First-principles data

Within LAK on r2SCAN geometries, an In atom (with a share of the trapped electrons; neighbours O at 2.09, 2.22, 2.26, 2.45 and 2.47 Å; nearest metal Zn at 2.65 Å; 5.4 Å from the defect) at an O vacancy holding one H (charge -1; as H on metal; the missing O was bonded to 1 Ga and 3 Zn; nearest metals Ga at 1.8 Å, Zn at 1.9 Å, Zn at 2.5 Å, Zn at 2.9 Å and Zn at 3.3 Å) in amorphous In-Ga-Zn-O (In:Ga:Zn = 2:1:3) (remark: such values missed their lab check, which had only other elements; a learned potential made the glass; it may ionize in a larger cell; metals trap two of the electrons, and in HSE06 such forms are almost never as stable as charge +1) is found to have a quadrupole coupling C_Q of ¹¹⁵In of -392 MHz and a field-gradient asymmetry η of 0.84.
An In atom (bonded to 5 O; 3.79 Å from the defect) at an O vacancy with one H 2.1 Å away (charge -1; as H on metal; the missing O was bonded to 3 In and 1 Zn; the metals nearest to the vacant site are In at 1.6 Å, In at 1.8 Å, Zn at 2.4 Å, In at 2.8 Å and In at 3.5 Å) in amorphous In-Ga-Zn-O (In:Ga:Zn = 10:1:1) was studied in LAK on r2SCAN geometries (remark: such values missed their lab check, which had only other elements; a learned potential made the glass; it may ionize in a larger cell; metals trap two of the electrons, and in HSE06 such forms are almost never as stable as charge +1), where its quadrupole coupling C_Q of ¹¹⁵In equals -355 MHz.